| crystal | system | theory | remark | result |
|---|---|---|---|---|
| W-site Zn in amorphous Ni55W45 | avg. over sites | PBEsol on r²SCAN geometries | not checked against measurements; a learned potential made the glass; only 1 site gave a value; sites were chosen for an easy hop of the host's atom | dopant–vacancy pair binding energy, adjacent W vacancy, positive if attractive -0.04 eV; hopping barrier to a neighbouring vacant W site 0.13 eV |
| Ga on W's site in amorphous W39Si23N38 | mean over sites | DFT (r2SCAN) | not checked against measurements; a learned potential made the glass; some hops don't start from their lowest state; sites were chosen for an easy hop of the host's atom | dopant–vacancy pair binding energy, adjacent W vacancy, positive if attractive 0.25 eV |